[r2SCAN meta-GGA] V2NbGa2 [P4/mbm], -0.8% uniaxial strain along [110]: volume per atom = 14.8 Å³/atom